Calculated properties

low-density a-InGaZnO4 (ρ = 5.53 g/cm³), O atom (neighbours Ga at 1.89 Å (which has 4 O), Ga at 1.92 Å (5 O), Ga at 2.05 Å (5 O), Ga at 2.07 Å (6 O)), no defects, quench #7, broadening = 1 eV, energy calibrated to expt. ZnO peak by LAK with a full core hole on r2SCAN geometries (remark: such values missed their lab check; a learned potential made the glass) -> X-ray absorption onset E_onset at the O K edge (0.25 Mb criterion) 533.41 eV, intensity-weighted mean energy of the O K-edge absorption (528–548 eV) 539.07 eV, photon energy of the 1st of 2 absorption maxima at the oxygen K edge 535.5 eV, energy of the 2nd of 2 peaks in the O K-edge XANES 538.5 eV
amorphous oxide of In and Ga in the atomic ratio 2:1, O atom (neighbours Ga at 2.00 Å (which has 5 O), In at 2.08 Å (6 O), Ga at 2.14 Å (6 O), In at 2.19 Å (6 O)), no defects, quench #2, broadening = 1 eV, energy calibrated to expt. ZnO peak by LAK with a full core hole on r2SCAN geometries (remark: such values missed their lab check; a learned potential made the glass) -> X-ray absorption onset E_onset at the O K edge (0.25 Mb criterion) 532.04 eV, intensity-weighted mean energy of the O K-edge absorption (528–548 eV) 538.28 eV, photon energy of the 1st of 2 absorption maxima at the oxygen K edge 535.0 eV, energy of the 2nd of 2 peaks in the O K-edge XANES 540.3 eV